First-principles data

compound & symmetry & method & remark & result \\
\hline
Fe8Co7Pd & P4/mmm & DFT-PBE & - & net magnetization 2.17 Bohr magnetons per atom \\
HfTi3C4 & C2/m & GFN1-xTB (tight binding) & - & Hill-averaged shear modulus G_H 130.2 GPa; aggregate Young's modulus Y (VRH) 327.9 GPa; isotropic Poisson ratio (VRH) 0.259; polycrystalline longitudinal sound velocity 7.355 km/s; S-wave velocity of the polycrystalline material 4.193 km/s; θ_D^el 636.1 K \\
Heusler Ni2MnGe & Fm-3m & DFT-PBEsol & - & density of states within about 0.2 eV of the Fermi energy 0.664 states/eV per atom; Fermi velocity averaged over the Fermi surface 4.089 10⁵ m/s; spin polarization ratio near the Fermi energy -23.35 %; maximum spin magnetic moment on a single atom 3.361 μB \\
α-quartz silica & - & RPBE & doubtful: it includes the strain energy of another functional's geometry & E − E_rutile -219.1 meV atom⁻¹ \\